Calculations on a neutral vacancy on the arsenic sublattice in WZ aluminum arsenide (36-atom cell, As-rich) with LDA (remark: doubtful: it includes the strain energy of another functional's geometry) yield a formation energy E_f of 3.90 eV. Calculations on an antimony atom occupying a tellurium lattice site (next to 3 Ta) in WTaSe2Te2 [P3m1, #156] (1 in 8) with LDA (remark: doubtful: the average over energy may be far from the value at the Fermi level itself, and can even change the other way) yield a DOS within ~0.4 eV of EF of 0.398 states/eV per atom. With r2SCAN, we obtain for a neutral vacancy on the zirconium sublattice in Ta5Zr2C7 [C2/m, #12] (28-atom cell) a DOS within ~0.4 eV of EF of 0.223 states/eV per atom. Calculations on Sc4AlGaN6 [C2/m] with HSE06 yield a theoretical bandgap of 1.81 eV. Calculations on a freestanding sheet of niobium diselenide [P6_3/mmc, #194] (3 layers) with LDA (VWN) yield a DOS within ~0.2 eV of EF of 0.870 states/eV per atom. With HSEsol, we obtain for the (101) surface of PaBr4 [I41/amd] (5.9 Å film) an ionisation energy of 6.64 eV. With PBEsol, we obtain for the (010) surface of orthorhombic CoTe2 [Pnnm] (15.7 Å film) (remark: doubtful) a largest local spin magnetic moment μ_spin of 0.000 μB. Calculations on Al3CuNi2 [P4mm, #99] with vdW-DF-cx yield a DOS within ~0.4 eV of EF of 0.319 states/eV per atom.